Simulation summary

We ran GGA-PBEsol on Cd1 O3 Zn2 (Imm2) (ε_biax = -1.5% in the (001) plane) and found that its frequency of the lowest Γ-point optical mode (negative values denote imaginary frequencies) is 70.11 cm-1. We ran Stillinger-Weber (force field) on a 2D slab of Te2 W1 (+0.8% in-plane uniaxial strain perpendicular to the shortest lattice vector) and found that its frequency of the lowest Γ-point optical mode (negative values denote imaginary frequencies) is 111.2 cm-1. We ran MACE-MPA-0 (machine-learned potential) on WZ GaAs (+1.2% [0001] uniaxial strain) and found that its frequency of the lowest Γ-point optical mode (negative values denote imaginary frequencies) is 63.00 cm-1. When spinel HgAl2S4 is calculated with LDA, the frequency of the lowest Γ-point optical mode (negative values denote imaginary frequencies) is 67.45 cm-1. When Ag1 Ge1 Hf1 (I4/mmm) is calculated with PET-OMat-S (machine-learned potential), the frequency of the lowest Γ-point optical mode (negative values denote imaginary frequencies) is 68.97 cm-1. When Au2 Cs1 Rb1 (P4/mmm) is calculated with PET-OMat-S (machine-learned potential), the frequency of the lowest Γ-point optical mode (negative values denote imaginary frequencies) is 32.61 cm-1. We ran GFN1-xTB (tight binding) on Ge1 Si5 (P31m) (at the lattice parameters of SnSi5) and found that its frequency of the lowest Γ-point optical mode (negative values denote imaginary frequencies) is 85.10 cm-1. We ran PBE+D3(BJ) on S1 Se1 Zr1 (P3m1) and found that its frequency of the lowest Γ-point optical mode (negative values denote imaginary frequencies) is 116.6 cm-1.